- Pt2B (Pnnm): DFT-PBEsol lowest zone-center optical phonon frequency (negative if imaginary) 59.60 cm^-1, electron-phonon coupling parameter 0.364, mean free path le of conduction electrons at room temperature 10.77 nm